AuCuSn2 (space group P-31m), -1.2% [1-100] uniaxial strain | PBE+D3(BJ) | volume 21 Å³/atom
Zr3Si (space group P42/n) | rev-vdW-DF2 | DOS near EF (about ±0.4 eV) 0.985 states/eV per atom
Hf2CoNi2Si4 (space group Imm2) | DFT (PBE) | volume 16 Å³/atom
Tb3Al (space group Pm-3m) | DFT (PBE) | computed VBM–CBM gap 0.0 eV
HfZrC2 (space group R-3m), sheared by +3.38% between the [1-100] and [11-20] axes | r2SCAN meta-GGA | computed VBM–CBM gap 0.0 eV
In2AlAs3 (space group I-4m2) | PET-MAD-S 1.6 (machine-learned potential) | formation energy from the elements -0.4 eV atom⁻¹
SnGe3O8 (space group P2), -2% [001] uniaxial strain | DFT (PBEsol) | total (electronic + ionic) dielectric constant 15
TaWCSi (space group C2/m), +2.4% (001) biaxial strain | SCAN | volume 13 Å³/atom
TiTaN2 (space group P-6m2), external pressure of 2 GPa | DFT (PBEsol) | volume 10 Å³/atom
Hf2Sn3O10 (space group Cmmm) | MACE-MPA-0 (machine-learned potential) | G_VRH 90.74 GPa | VRH Young's modulus 233.6 GPa
ZnSiO3 (zinc metasilicate) (space group Ibam), (100)-plane biaxial strain: +2%, cell clamped out of plane | DFT (PBEsol) | electron band mass 0.44 m_0
Cd4Hg2STe5 (space group P3m1), +2% [0001] uniaxial strain | Stillinger-Weber (force field) | volume 33 Å³/atom
MgCdSSe (space group P3m1), +3.6% uniaxial strain along [11-20] | DFT (PBEsol) | computed VBM–CBM gap 1.5 eV
Hg3Sb2 (space group Pn-3m) | PET-OMAD-S (machine-learned potential) | formation energy from the elements 0.2 eV atom⁻¹
V4Ru3Cu9 (space group P-6m2) | DFT (PBE) | largest single-site spin moment (m_max) 2.140 μB
Bi2SeTe2, freestanding sheet | HSE06 hybrid DFT (remark: doubtful) | electron affinity 4.8 eV